DFT results

DFT (PBEsol) predicts that In5N2PAs2 in #160 ((0001) plane strained biaxially by +1.6%) has a wavenumber of the lowest-lying optical phonon at the Brillouin zone centre (negative if imaginary) of 31.92 cm⁻¹.

SevenNet-0 (machine-learned potential) gives BaSrZnMoO6 in #216 a wavenumber of the lowest-lying optical phonon at the Brillouin zone centre (negative if imaginary) of -94.44 cm⁻¹.

SevenNet-l3i5 (machine-learned potential) predicts that InAsO4 in #88 (same cell size and shape as BiAsO4) has a wavenumber of the lowest-lying optical phonon at the Brillouin zone centre (negative if imaginary) of -77.24 cm⁻¹.

DFT (PBEsol) gives Li3TaTe4 in P-43m a wavenumber of the lowest-lying optical phonon at the Brillouin zone centre (negative if imaginary) of 26.94 cm⁻¹, an average ε∞ of 4.400, a direction-averaged n(0) of 2.098 and a birefringence (ne − no) of 0.000.

vdW-DF3-opt2 gives CaAl2S4 in R-3m a wavenumber of the lowest-lying optical phonon at the Brillouin zone centre (negative if imaginary) of 56.14 cm⁻¹.

PET-OMat-S (machine-learned potential) gives TiNbV4 in F-43m a wavenumber of the lowest-lying optical phonon at the Brillouin zone centre (negative if imaginary) of 162.9 cm⁻¹.

HSE06 hybrid DFT predicts that In3GaAl2N6 in #156 ((0001) in-plane biaxial strain of +2.4%, no out-of-plane cell relaxation) has a wavenumber of the lowest-lying optical phonon at the Brillouin zone centre (negative if imaginary) of 59.98 cm⁻¹.

DFT (PBEsol) predicts that CsKS in #129 has a wavenumber of the lowest-lying optical phonon at the Brillouin zone centre (negative if imaginary) of 44.55 cm⁻¹, an average ε∞ of 3.759, a direction-averaged n(0) of 1.939 and a birefringence (ne − no) of 0.065.

r2SCAN meta-GGA predicts that MgHgTe2 in Pmn21 (at 1 GPa) has a wavenumber of the lowest-lying optical phonon at the Brillouin zone centre (negative if imaginary) of 18.59 cm⁻¹.

EAM (force field) gives hcp Ag (+0.75% [11-20]/[0001] shear strain) a wavenumber of the lowest-lying optical phonon at the Brillouin zone centre (negative if imaginary) of 78.17 cm⁻¹.

DFT (PBEsol) predicts that HgCdC4N4S4 in #82 (+3% uniaxial strain parallel to [100]) has a wavenumber of the lowest-lying optical phonon at the Brillouin zone centre (negative if imaginary) of 30.73 cm⁻¹, an average ε∞ of 3.425 and a direction-averaged n(0) of 1.851. In experiments on unstrained HgCdC4N4S4 (I-4), the refractive index is 1.924 (at 1060 nm, in the basal plane, 300 K).

PET-OMat-S (machine-learned potential) predicts that YRuCu in #74 ((001) plane strained biaxially by +1%) has a wavenumber of the lowest-lying optical phonon at the Brillouin zone centre (negative if imaginary) of 101.2 cm⁻¹.

PET-MAD-S 1.6 (machine-learned potential) gives Be2Hg2STe3 in #25 a wavenumber of the lowest-lying optical phonon at the Brillouin zone centre (negative if imaginary) of 14.57 cm⁻¹.

PET-OMAD-S (machine-learned potential) predicts that MgInAl in #74 has a wavenumber of the lowest-lying optical phonon at the Brillouin zone centre (negative if imaginary) of -72.37 cm⁻¹.

DFT (PBEsol) gives TaGe in I41md a wavenumber of the lowest-lying optical phonon at the Brillouin zone centre (negative if imaginary) of 93.68 cm⁻¹.

DFT (PBEsol) gives PbGeTe4 in #97 a wavenumber of the lowest-lying optical phonon at the Brillouin zone centre (negative if imaginary) of -87.85 cm⁻¹.

HISS gives MnSiO3 in #148 a wavenumber of the lowest-lying optical phonon at the Brillouin zone centre (negative if imaginary) of 181.8 cm⁻¹.

DFT (PBEsol) gives Li2Hg2PSb in #160 (-1.5% uniaxial strain parallel to [1-100]) a wavenumber of the lowest-lying optical phonon at the Brillouin zone centre (negative if imaginary) of 29.26 cm⁻¹.

MACE-MPA-0 (machine-learned potential) predicts that Ag10PtAu in #69 ((100) plane strained biaxially by +1.5%) has a wavenumber of the lowest-lying optical phonon at the Brillouin zone centre (negative if imaginary) of 38.83 cm⁻¹.

WC gives KMg4SbBi2 in #123 (+1.6% uniaxial strain parallel to [001]) a wavenumber of the lowest-lying optical phonon at the Brillouin zone centre (negative if imaginary) of 42.67 cm⁻¹.

PET-MAD-S 1.6 (machine-learned potential) predicts that Ag3BiS4 in #121 has a wavenumber of the lowest-lying optical phonon at the Brillouin zone centre (negative if imaginary) of 21.03 cm⁻¹.

optB88-vdW gives Pd2Tl3 in #164 a wavenumber of the lowest-lying optical phonon at the Brillouin zone centre (negative if imaginary) of 56.64 cm⁻¹.

PET-OMat-S (machine-learned potential) gives WPtRh in P4/nmm (on the lattice of WPtCu) a wavenumber of the lowest-lying optical phonon at the Brillouin zone centre (negative if imaginary) of 56.46 cm⁻¹.

r2SCAN+D3(BJ) gives Pd3SeS5 in P3m1 a wavenumber of the lowest-lying optical phonon at the Brillouin zone centre (negative if imaginary) of 38.86 cm⁻¹.

DFT (PBEsol) gives C15 LaNi2 in #227 a wavenumber of the lowest-lying optical phonon at the Brillouin zone centre (negative if imaginary) of 104.9 cm⁻¹.

SevenNet-l3i5+D3(BJ) (machine-learned potential) gives Cd2Sn2As2BiSb in #5 (+2.4% uniaxial strain parallel to [100]) a wavenumber of the lowest-lying optical phonon at the Brillouin zone centre (negative if imaginary) of 30.98 cm⁻¹.

HSE12s gives HfNb2N in P4/nmm a wavenumber of the lowest-lying optical phonon at the Brillouin zone centre (negative if imaginary) of 75.71 cm⁻¹.

r2SCAN meta-GGA predicts that Mg3Cu2In in #123 (same cell size and shape as Mg3Au2In) has a wavenumber of the lowest-lying optical phonon at the Brillouin zone centre (negative if imaginary) of 63.74 cm⁻¹.

DFT (PBEsol) predicts that VNi in #65 (same cell size and shape as VRh) has a wavenumber of the lowest-lying optical phonon at the Brillouin zone centre (negative if imaginary) of 66.90 cm⁻¹.

DFT-LDA predicts that Sn2S3 in #166 has a wavenumber of the lowest-lying optical phonon at the Brillouin zone centre (negative if imaginary) of 62.00 cm⁻¹.

PET-OMat-S (machine-learned potential) gives HfTiAu2 in #99 (pressurized to 7.5 GPa) a wavenumber of the lowest-lying optical phonon at the Brillouin zone centre (negative if imaginary) of 103.2 cm⁻¹.

SevenNet-0 (machine-learned potential) gives HfCo3Al2 in #123 a wavenumber of the lowest-lying optical phonon at the Brillouin zone centre (negative if imaginary) of 93.17 cm⁻¹.